Calculated properties

trigonal SrZn₂As₂(10-11)/tetragonal K₂PtCl₄(111) stack
functional: r2SCAN+rVV10
interface separation energy: 0.36 J/m2
shortest nearest-neighbour distance across the interface: 2.95 Å
interface dipole potential: -0.29 eV

substitutional Zn impurity (Ge or Si site) at the Si₀.₅Ge₀.₅-on-Si(001) interface, incorporated dose: 0.84x10^14 at/cm2
functional: r²SCAN
remark: the alloy is an ordered stand-in
ΔE_seg (bulk Si → interface): -0.45 eV
interface segregation energy with respect to a bulk-like site in Si₀.₅Ge₀.₅: 0.10 eV

hexagonal TaB₂(0001)/cubic SrO(100) stack
functional: r2SCAN+rVV10
shortest nearest-neighbour distance across the interface: 2.05 Å
interface dipole potential: 4.59 eV

monolayer h-BN on AuIn2(111)
functional: r2SCAN+rVV10
rigid work of separation: 0.270 J/m2
height of the monolayer above the substrate surface: 3.368 Å
WF of the contact: 4.227 eV
sheet-induced vacuum level shift: -0.523 eV

I4/mmm Pt2Si(112) on R-3m B(11-20)
functional: r2SCAN+rVV10
shortest nearest-neighbour distance across the interface: 2.01 Å
interface dipole potential: 1.04 eV

a-Sn₀.₆Nb₀.₄O₂.₂/single-layer WS₂ interface
functional: r²SCAN
remark: a learned potential made the glass; this method failed its lab check
density ρ of the insulating film: 4.943 g/cm^3
optical dielectric constant of the insulator: 3.848

Ca₂N/single-layer SnS₂ contact
functional: r2SCAN+rVV10 with HSE06 band edges
remark: the sheet didn't stay whole; this method failed a lab check: a barrier's change between two contacts, against spectra
E_c − E_F at the interface: 0.099 eV
E_F − E_v at the interface: 2.364 eV

a-Ba₂P₂O₇/4H-SiC interface
functional: r2SCAN with hybrid band edges
remark: a learned potential made the glass
valence-band offset ΔE_v (barrier for holes): 2.115 eV